First-principles data

[r²SCAN] non-crystalline InGaZnO4 formed by cooling at 270 kelvin per picosecond, O atom (bonded to 2 Ga and 1 Zn; 3.62 Å from the defect) at an O vacancy holding one H (charge -1; as H on metal; the missing O was bonded to 1 In and 3 Zn; nearest metals In at 1.6 Å, In at 1.8 Å, Zn at 2.0 Å, Zn at 3.6 Å and In at 3.9 Å) (remark: not checked against measurements; a learned potential made the glass; metals trap two of the electrons, and in HSE06 such forms are almost never as stable as charge +1; includes a lasting rearrangement of the glass; without the cell's charged background, about 0.2 eV higher per unit of positive charge; with the core hole its sign may differ): initial-state O 1s core-level shift (CLS) from the mean O binding energy in the defect-free film = 0.33 eV, initial-state oxygen 1s core-electron binding energy minus that of the same atom without the defect = 0.26 eV
[r²SCAN] a-In–Ga–Zn–O with cation ratio In:Ga:Zn = 5:1:6, O atom (bonded to 3 In and 1 Zn; 2.94 Å from the defect) at interstitial H (charge -1; as a hydroxyl; nearest metals Zn at 2.4 Å, Zn at 2.5 Å, In at 2.7 Å, Zn at 2.9 Å and Zn at 3.3 Å) (remark: not checked against measurements; a learned potential made the glass; it may ionize in a larger cell; metals trap two of the electrons, and in HSE06 such forms are almost never as stable as charge +1; without the cell's charged background, about 0.2 eV higher per unit of positive charge; with the core hole its sign may differ): initial-state O 1s core-level shift (CLS) from the mean O binding energy in the defect-free film = 0.26 eV, initial-state oxygen 1s core-electron binding energy minus that of the same atom without the defect = -0.12 eV